[PBEsol on HSE06 geometries] monoclinic zirconia (P21/c, no. 14), point defect Fe_Zr, charge +2, spin 3, about C1 symmetry, nucleus: Zr with 7 O at 2.04 to 2.28 Å, 3.13 Å from the atom with the most spin (remark: hardly checked against measurements for such a metal; not a gapped ground state in this method; the isotropic part lacks core polarization): ⁹¹Zr dipolar hyperfine term T (A∥ = a_iso + 2T) = -0.56 MHz